First-principles data

We ran r²SCAN on a (30-1)-oriented monoclinic CuMg9O10 surface (C2/m) (CuMg9O10 termination above CuMg9O10) and found that its occupied surface-state energy relative to the VBM is 0.12 eV, its E_CBM − ESS (lowest unoccupied surface state) is 0.29 eV and its half the trace of the surface stress tensor (tensile positive) is 4.5 N/m.
When a (021)-oriented monoclinic GdBiO4 surface (C2/c) (half a layer of O termination above O, half a layer of O and O) is calculated with r²SCAN, the occupied surface-state energy relative to the VBM is 0.54 eV and the half the trace of the surface stress tensor (tensile positive) is 1.0 N/m.
We ran r²SCAN on a (010)-oriented monoclinic Y2Au5F21 surface (P2/c) (2 F termination above 2 F, Au, 2 F, Au2F4 and 2 F) and found that its occupied surface-state energy relative to the VBM is 1.26 eV, its E_CBM − ESS (lowest unoccupied surface state) is 0.11 eV and its half the trace of the surface stress tensor (tensile positive) is 0.1 N/m.
When a (10-11)-oriented rhombohedral GaAl7O12 surface (R-3) (4 O termination above 4 Al) is calculated with r²SCAN, the occupied surface-state energy relative to the VBM is 0.72 eV, the E_CBM − ESS (lowest unoccupied surface state) is 0.89 eV and the half the trace of the surface stress tensor (tensile positive) is 0.6 N/m.
We ran r²SCAN on the (001) surface of In2O3 (Pbcn) (ending in half a plane of O over O and In) and found that its occupied surface-state energy relative to the VBM is 0.54 eV and its half the trace of the surface stress tensor (tensile positive) is 2.2 N/m.
We ran r²SCAN+U on the (110) surface of MnCrSnO6 (P42nm) (ending in 2 O over O) and found that its occupied surface-state energy relative to the VBM is 0.13 eV and its half the trace of the surface stress tensor (tensile positive) is 0.9 N/m.
We ran r²SCAN on a (011)-oriented monoclinic barium orthogermanate surface (P21/c) (2 O termination above Ba) and found that its occupied surface-state energy relative to the VBM is 0.48 eV, its E_CBM − ESS (lowest unoccupied surface state) is 1.09 eV and its half the trace of the surface stress tensor (tensile positive) is 0.2 N/m.
When the (100) surface of InGa2AlO6 (C2/c) (ending in Ga over O) is calculated with r²SCAN, the occupied surface-state energy relative to the VBM is 0.39 eV and the half the trace of the surface stress tensor (tensile positive) is -1.8 N/m.
When a (100)-oriented monoclinic palladium(II) disulfate surface (P21/c) (Pd termination above half a layer of O and O) is calculated with r²SCAN, the occupied surface-state energy relative to the VBM is 0.24 eV, the E_CBM − ESS (lowest unoccupied surface state) is 0.48 eV and the half the trace of the surface stress tensor (tensile positive) is -0.4 N/m.
We ran r²SCAN on the (20-1) surface of Tb3Si2S8I (C2/c) (ending in S over S and S) (remark: 4f levels left out) and found that its occupied surface-state energy relative to the VBM is 0.17 eV and its half the trace of the surface stress tensor (tensile positive) is 0.6 N/m.
We ran r²SCAN+rVV10 on a (10-11)-oriented rhombohedral silver trifluoromethanesulfonate surface (R-3) (F termination above AgO) and found that its occupied surface-state energy relative to the VBM is 0.11 eV and its half the trace of the surface stress tensor (tensile positive) is 0.1 N/m.
When a (001)-oriented monoclinic lanthanum orthophosphate surface (P21/c) (O termination above 2 O) is calculated with r²SCAN, the occupied surface-state energy relative to the VBM is 0.31 eV, the E_CBM − ESS (lowest unoccupied surface state) is 0.13 eV and the half the trace of the surface stress tensor (tensile positive) is 1.7 N/m.